{"formula": "Mg2LiCuV2O8", "sg": "Amm2", "xc": "HSE06", "remark": "doubtful: it includes the strain energy of another functional's geometry", "formation energy referenced to the Cmcm phases of MgCuVO4 and MgLiVO4 [meV per atom]": 0.548}